Computed values

Crystal & Space group & Case & Theory & Result \\
\hline
InSb3Al4N8 & R3m & - & r2SCAN & volumetric mass density 5.090 g cm⁻³; ⟨d_NN⟩ 1.979 Å; unit cell dimension a 3.205 Å; c 77.03 Å; average nearest-neighbor distance at the 4-coordinate Sb site 2.369 Å \\
Pb4S2SeTe & P3m1 & - & HSE06 & calculated energy band gap 1.27 eV \\
Ag2CrGaO4 & C2/m & - & r2SCAN & average volume per atom 12.0 Å³ per atom \\
RbNaBa2P2 & P-4m2 & - & HSE06 & K_0 27 GPa \\
LuSe2 & Pmmn & - & HSE06 & calculated energy band gap 0.00 eV \\
3R-MoSe2 & R3m & +1% uniaxial strain along [0001] & PET-OMat-S+D3(BJ) (machine-learned potential) & average volume per atom 19.9 Å³ per atom \\
C7H4NiO2S7 & C2/c & - & optB88-vdW+U & m_e* 4.49 m_e \\
C6H3F3 & C2/c & at 2 GPa & r2SCAN+D3(BJ) & m_e* 2.72 m_e \\
Sr3PbHf2O9 & P-3m1 & - & PBEsol & m_e* 0.46 m_e \\
CaCo3V4O12 & Im-3 & - & PET-OMat-S (machine-learned potential) & average volume per atom 10.3 Å³ per atom \\
Bi5As4Se & Immm & - & PBEsol & average volume per atom 26.6 Å³ per atom \\
AlGaS3 & R3m & - & PET-OMAD-S+D3(BJ) (machine-learned potential) & average volume per atom 17.4 Å³ per atom \\